Calculated properties

Formula  Symmetry  System  Method  Remark  Result
intermediate species in the vapor-phase ligand exchange of RhCl(CO)<sub>2</sub> with BBr<sub>3</sub> producing RhBr(CO)<sub>2</sub> and BBr<sub>2</sub>Cl  -  singlet state, after bond formation but before bond cleavage  ωB97M-V//ωB97X-D3(BJ)  not checked against measurements  relative enthalpy ΔH at 298 K (isolated reactants taken as zero) -124.1 kJ/mol
defect complex of N_O and H near the interface of amorphous HfO<sub>2</sub> on amorphous In<sub>3</sub>GaZn<sub>2</sub>O<sub>8</sub>  -  z = 0.5 Å into amorphous In<sub>3</sub>GaZn<sub>2</sub>O<sub>8</sub>, with z = 0 at interface 1  HISS  one site in one model; includes a wider rearrangement of the stack; the passivant doesn't stay bonded at the defect; not checked against measurements  detachment energy of hydrogen as a free atom, with the charge state staying at +5 2.91 eV; detachment energy of hydrogen as a free atom, with the charge state staying at +3 3.17 eV; detachment energy of hydrogen as a free atom, with the charge state staying at +2 3.39 eV; energy released on binding a free H atom, with the Fermi level at the valence-band maximum of amorphous In<sub>3</sub>GaZn<sub>2</sub>O<sub>8</sub> 5.10 eV; H binding energy with E<sub>F</sub> at midgap of a-In<sub>3</sub>GaZn<sub>2</sub>O<sub>8</sub> (free-atom reference, positive = bound) 3.51 eV
fluorine substituting for oxygen in amorphous indium gallium zinc oxide (In:Ga:Zn = 4:1:1)  -  in place of O that had bonds to Ga (2.00 Å), Zn (2.07 Å) and In (2.27 and 2.30 Å), n-type limit (E<sub>F</sub> at CBM), ½F<sub>2</sub> and ½O<sub>2</sub> reservoirs  HISS  a learned potential made the glass; not checked against measurements; one site in one model; includes a lasting rearrangement of the glass  defect formation energy E^f[X^q] for q = +1 -1.10 eV
wurtzite aluminum nitride  P6<sub>3</sub>mc  N<sub>i</sub>–B<sub>Al</sub> complex, charge -1, Cs symmetry, local vibrational mode: the highest of 3, shared by the defect's N and B  r2SCAN  -  isotopic shift Δν in the harmonic approximation (¹⁰B relative to ¹¹B at the B atom of the defect) 20.0 cm-1; harmonic wavenumber shift Δν for ¹⁵N-for-¹⁴N substitution at the defect's nitrogen atom -20.1 cm-1; harmonic isotopic shift on substituting ¹⁵N for ¹⁴N at a site 1.49 Å from the defect's N -5.4 cm-1
Ga vacancy with added 2 H near the interface of pseudomorphic Al0.25Ga0.75N on GaN(0001)  -  4.2 Å into the Al0.25Ga0.75N from interface 1, the Ga face, (0001), of GaN against Al0.25Ga0.75N  HISS  one site in one model; a broken-symmetry spin state; not checked against measurements  binding energy of 2 H relative to free atoms (positive = bound), in charge state +1 before and after 9.48 eV
bare Cu(111) slab  -  C atom (bonded to 2 H, C and Si) of intact adsorbed (3-aminopropyl)triethoxysilane, coverage = 0.67/nm2  r2SCAN on r2SCAN+rVV10 geometries  -  ground-state partial charge on C from Bader analysis -0.70 e; Bader charge on C in the core-hole state, including the charge of the hole -1.39 e; change in adsorbate Bader electron population from the ground state to the core-hole state (overestimates electron transfer) 0.31
diamond cubic silicon  Fd-3m  C<sub>Si</sub>–C<sub>Si</sub> complex, spin state with total moment 0 μB for defect charge 0 and 1 μB for defect charge -1  HISS  the spin is unsure; may be a broken-symmetry spin state; the pair isn't bound at some charges; such values missed their lab check  vertical photoluminescence energy for electron capture at charge 0 0.48 eV; Franck-Condon photoionization energy for electron release from charge -1 0.76 eV; vertical emission energy for radiative hole capture at charge state -1 0.66 eV; vertical valence-band-to-defect transition energy, initial charge 0 0.95 eV
wurtzite zinc oxide  P6<sub>3</sub>mc  N<sub>O</sub>–Li<sub>Zn</sub> complex, charge -1, spin 1/2, about C3v symmetry, nucleus: O with 4 Zn at 1.96 to 2.02 Å, 3.07 Å from the atom with the most spin, mean of 3 alike  HSE06  -  p contribution to the site's PAW-sphere spin magnetisation 0.019 electrons
a-InZnO (In:Zn = 2:1)  -  H atom (neighbours In at 1.87 Å (which has 5 O), In at 1.99 Å (5 O); nearest O at 2.45 and 2.66 Å) at an O vacancy holding one H (charge +1; as H on metal; the missing O was bonded to 4 In; nearest metals In at 1.9 Å, In at 2.1 Å, In at 2.4 Å, In at 2.6 Å and In at 3.3 Å)  r2SCAN  such values missed their lab check, which had only other elements; a learned potential made the glass  C_Q(²H) 0.057 MHz; quadrupolar asymmetry 0.13
hydroxylated bixbyite In2O3(111), with 3.4 bridging OH per nm²  -  reaction O-H* + SiH3(NiPr2) → O-SiH3* + HNiPr2 (first ligand exchange), 1.78 nm² cell  r2SCAN+rVV10  this method missed its lab check on barriers; a barrierless path may exist; a lower path may exist; the path ends above the lowest product, and the step's own rise may be far lower; the saddle may be that of another motion  effective energy barrier including the desorption step (largest climb from any state to any later state) 1.27 eV
o-hafnium oxide  Pca2<sub>1</sub>  V<sub>O</sub>–Ti<sub>Hf</sub> complex, charge -1, spin 1/2, on the O site with 4 Hf at a mean 2.18 Å, about C1 symmetry, nucleus: Hf with 6 O at 2.04 to 2.21 Å, 3.35 Å from the atom with the most spin  HSE06  the electron may be partly the host's own  Voronoi spin population of the atom 0.016 electrons; N<sub>d</sub>↑ − N<sub>d</sub>↓ in the atom's PAW sphere 0.010 electrons
gas-phase ligand exchange Ta((CH3)3CN)(N(CH3)2)3 + Al(CH3)3 → Ta((CH3)3CN)(N(CH3)2)2(CH3) + Al(N(CH3)2)(CH3)2  -  -  PW6B95-D3(BJ)//ωB97X-D3(BJ)  not checked against measurements  ΔH<sub>rxn</sub> at 298 K 1.4 kJ/mol
anatase titanium dioxide  -  Mn<sub>Ti</sub> defect, charge -2, spin 5/2, about D2d symmetry, nucleus: O with 2 Ti at 1.83 to 1.91 Å and 1 Mn at 2.05 Å, 2.05 Å from the atom with the most spin, mean of 4 alike  r2SCAN on HSE06 geometries  in a test radical the isotropic part was over 25% off the all-electron value  isotropic ¹⁷O HFCC -9.64 MHz; axial component of the ¹⁷O hyperfine tensor, (A∥ − A<sub>iso</sub>)/2 -0.70 MHz
aqueous-phase Si–N bond cleavage by H2O in the silicon nitride model cluster Si(NH<sub>2</sub>)<sub>2</sub>(OH)-NHSiH<sub>3</sub>  -  +6 explicit H2O, pure H2O, associative  ωB97M-V/SMD//B3LYP-D4  this method missed its lab check  electronic energy change from the isolated reactants to intermediate 3 (adduct) -87.8 kJ/mol; electronic energy of the fourth transition state (hydrogen transfer) relative to the isolated reactants -32.6 kJ/mol; ΔE<sub>elec</sub> of adduct IM4 relative to the isolated reactants -48.9 kJ/mol; E(TS5) − E(separated reactants), H transfer -48.3 kJ/mol; ΔE<sub>elec</sub>(separated reactants → adduct IM5) -56.1 kJ/mol; electronic energy of transition state 6 with respect to the isolated reactants, Si-N cleavage -51.7 kJ/mol
In3AlAs4  P-43m  Cd on Al's site, an ordered alloy  HSE06  -  nearest-neighbour distance d<sub>NN</sub> of Cd (neighbour: As), charge -1 2.62 Å; Cd displacement from the ideal lattice site, charge state -1 0.01 Å
amorphous In-Ga oxide (In:Ga = 1:2)  -  Ga atom (neighbours O at 1.84, 1.99, 2.12 and 2.15 Å; H at 1.58 Å; nearest metal Ga at 2.94 Å; 1.58 Å from the defect) at an O vacancy holding one H (charge +1; as H on metal; the missing O was bonded to 3 Ga; nearest metals Ga at 1.9 Å, Ga at 2.3 Å, Ga at 2.7 Å, Ga at 2.9 Å and Ga at 2.9 Å)  LAK ΔSCF on r2SCAN geometries  not checked against measurements; a learned potential made the glass; without the cell's charged background, about 0.2 eV higher per unit of positive charge  gallium 2p core-level binding energy minus its mean value in the film without defects -0.10 eV
clean (010) surface of β-Ga<sub>2</sub>O<sub>3</sub>  -  N atom (in NH2; bonded to 2 H, and to 2 Ga of the surface) of the adsorbed product of the step NH3 → NH2* + H* (NH3 dissociates at a bond to H), coverage = 0.73/nm2  HSE06 ΔSCF on r2SCAN+rVV10 geometries  not checked against measurements; the surface is metastable, as it has a lower form; the product may have lower forms  N 1s CLS relative to N coordinated to 3 H in an isolated NH<sub>3</sub> molecule -0.17 eV
SiH<sub>2</sub> adsorbed on Ni-terminated δ-Ni<sub>2</sub>Si(100) (axes b < a < c) precovered with 13.4 Si per nm²  -  cell cross-section 1.05 nm^2  rev-vdW-DF2  this method missed its lab check on clean surfaces  formation energy ΔE<sub>f</sub> with respect to gaseous SiH<sub>4</sub> and H<sub>2</sub> -0.55 eV; coverage-induced change in adsorption energy from the clean surface (positive if weaker) 0.68 eV
amorphous multicomponent oxide with In, Ga and Zn cations in a mole ratio of 5:1:3  -  O atom (bonded to 2 In and 2 Zn; 2.84 Å from the defect) at an O vacancy with one H 2.5 Å away (charge -1; as H on metal; the missing O was bonded to 3 In and 1 Zn; the metals nearest to the vacant site are In at 1.6 Å, In at 1.8 Å, Zn at 2.7 Å, In at 2.7 Å and In at 3.3 Å)  r2SCAN  such values missed their lab check; a learned potential made the glass; metals trap two of the electrons, and in HSE06 such forms are almost never as stable as charge +1  ¹⁷O quadrupole coupling C_Q (eQV_zz/h) 2.32 MHz; quadrupolar asymmetry 0.56
the aqueous cleavage of the Sn-O bond of Sn(OH)F2-OSn(OH)3 (a cluster model of SnO2) by H2O2 (keeping its O-O bond)  -  3 further explicit waters, etchant at 1 mol/L, a path on which the metal first binds the new group  r2SCAN-D4/SMD//B3LYP-D4  this method missed its lab check; no saddle was found, so a constrained structure stands in for it; includes the metal's uptake of water; the metal may hold too few waters; forms with a further bridge, which can be much lower, were left out  G<sub>rel</sub> of transition state 2 (H transfer and Sn–O bond rupture, 25 °C, zero at the isolated reactants) -89.9 kJ/mol
WSi<sub>2</sub> (tungsten disilicide)  I4/mmm  Cl<sub>i</sub> defect, Cl incorporated from HCl with loss of H<sub>2</sub>, at its preferred site coordinated to 2 W and 6 Si  RPBE on rescaled r2SCAN geometries  not checked against measurements  solution energy E<sub>sol</sub> excluding zero-point energy 9.46 eV; ZPE-corrected solution energy (ZPE from r2SCAN) 9.49 eV
SiH<sub>3</sub>Cl(ad) → SiH<sub>2</sub>Cl(ad) + H(ad) on Co/Si-terminated CoSi(100) precovered with 8.5 × 10¹⁴ Cl atoms/cm²  -  cell cross-section 1.17 nm^2  rev-vdW-DF2  this method missed its lab check on clean surfaces' barriers; the surface itself rearranges; the layer rearranges into a higher form than its reference, and a lower one may exist  E<sub>TS</sub> − E(separately adsorbed products) 0.49 eV
reaction MoCp(CO)2(NO)* + O* → MoCp(CO)(NO)* + CO2* on Mo(321) precovered with 10.8 O per nm²  -  cell cross-section 1.67 nm^2  optB88-vdW//rev-vdW-DF2  the same calculation in rev-vdW-DF2 missed its lab check on clean surfaces' barriers; the barrier may be too high, as the path starts above the reactants' lowest state; the layer rearranges into a higher form than its reference, and a lower one may exist; the clean surface's cell may differ in width; the clean surface's value is doubtful  change in apparent activation energy relative to the clean surface, both measured from the gas phase 4.18 eV
As_2O≡Ga• centre near the interface of Al<sub>2</sub>O<sub>3</sub> on cation-terminated In<sub>0.5</sub>Ga<sub>0.5</sub>As(001)  -  0.5 Å into the In0.5Ga0.5As from interface 2, the lower cation-terminated (001) face of In0.5Ga0.5As against Al2O3, total charge -1, reaction: Ga-H + H in a bond of the channel → bare Ga + H2  r2SCAN  one path at one site in one model; the bonds that change differ from those named; not checked against measurements  ΔE‡ (forward) 0.70 eV; activation energy for the reverse reaction, E<sub>a</sub>,r 0.59 eV; reaction energy ΔE<sub>r</sub> (E<sub>FS</sub> − E<sub>IS</sub>) 0.10 eV